Computed values

Crystal	Symmetry	Case	Method	Remark	Result
MnCo₅	P4/mmm	-	MEAM (force field)	-	frequency of the lowest Γ-point optical mode (negative values denote imaginary frequencies) 95.84 cm-1
HfTiNi2	R-3m	(11-20) surface, 4.1 Å film	HSEsol	-	mean density of states in a window of roughly ±0.2 eV centred on EF 0.589 states/eV per atom
(110)-oriented Ba₄SrAu₅ surface	P4/mmm	d_slab = 5.5 Å	DFT-PBEsol	doubtful	mean density of states in a window of roughly ±0.2 eV centred on EF 0.793 states/eV per atom
PbCl₂F	I4/mmm	-	hybrid DFT (HSE06)	-	formation energy from the elements -1.25 eV atom⁻¹
Y3Sn2Ge2	Cmcm	-	DFT-PBEsol	-	cell volume per atom 23.7 Å³ per atom
A15 niobium-germanium	-	Na-for-Nb substitution (Na_{Nb}), 1 out of 24	DFT (r2SCAN)	-	substitutional energy 2.15 eV
YRh₂Zn₃	P6/mmm	neutral Zn vacancy defect (Vac_{Zn}), 36-atom simulation cell	r2SCAN+rVV10+SOC	-	mean density of states in a window of roughly ±0.4 eV centred on EF 0.615 states/eV per atom
Pd₆AgBi	P4/mmm	neutral Bi vacancy defect (Vac_{Bi}), 32-atom simulation cell	r2SCAN+SOC	-	mean density of states in a window of roughly ±0.4 eV centred on EF 0.858 states/eV per atom
TaW5	C2/m	-	hybrid DFT (HSE06)	-	mean density of states in a window of roughly ±0.4 eV centred on EF 0.319 states/eV per atom
LaScGa₆	P4/mmm	Al-for-Ga substitution (Al_{Ga}) (next to 8 Ga, 2 La and 2 Sc), 1 out of 24	DFT (r2SCAN)	-	mean density of states in a window of roughly ±0.4 eV centred on EF 0.424 states/eV per atom
Ir2PbGe	Pmc21	-	DFT-PBEsol	-	cell volume per atom 18.2 Å³ per atom
(111)-oriented vacancy-ordered double perovskite cesium zirconium chloride surface	-	d_slab = 12.0 Å	DFT-PBEsol	-	surface energy per unit area 0.06 J/m2
Mg₂WO₅	Cmcm	F-for-O substitution (F_{O}) (3-fold site), 1 out of 30	SCAN+rVV10	-	total spin moment ms of the cell 1 Bohr magnetons; maximum local spin moment 0.691 Bohr magnetons
Sc₅Sb₄Se	I4/m	-	DFT (r2SCAN)	-	a-axis length 9.164 angstrom; cell parameter along the c axis 5.821 angstrom; mass density 5.373 g/cm^3; average nearest-neighbour interatomic distance 2.864 angstrom; mean nearest-neighbour (NN) distance of antimony for a coordination number of 6 2.914 angstrom
PtFeO2	R-3m	(11-20) surface, 4.2 Å film	WC	-	calculated band-gap energy 0.00 eV
Rb₂YScS₄	-	(112̄0) thin film, film thickness ~8 Å	hybrid DFT (HSE06)	-	calculated band-gap energy 3.29 eV